Computed values

zinc-blende aluminum phosphide (space group F-43m), Sn_P, charge state +1, 2 unpaired electrons, free-carrier scattering neglected, defect concentration 1 × 10²⁰ cm⁻³
functional: r2SCAN + T-matrix and Boltzmann transport
remark: this method missed its lab check on dopants that give free carriers; the defect's scattering is probably a little low; leaves out scattering by the defect's spin or reorientation; rough, as its electronic state depends on the k-points
average defect scattering rate of 1 THz phonons from the force-constant difference alone: 3.5 ns⁻¹
average defect scattering rate of 1.5 THz phonons from the force-constant difference alone: 52 ns⁻¹
average defect scattering rate of 2 THz phonons from the force-constant difference alone: 500 ns⁻¹
average defect scattering rate of 3 THz phonons from the force-constant difference alone: 130 ns⁻¹
average defect scattering rate of 4 THz phonons from the force-constant difference alone: 160 ns⁻¹
average defect scattering rate of 6 THz phonons from the force-constant difference alone: 130 ns⁻¹

bare Si(100), with buckled dimers (p(2×2)), C atom (bonded to 3 H and C) of intact adsorbed EtNH2, coverage 0.85 per nm²
functional: HSE06 ΔSCF on r2SCAN+rVV10 geometries
C 1s core-level binding energy (CLBE, from the surface's pre-adsorption vacuum level, aligned to one measured peak): 290.86 eV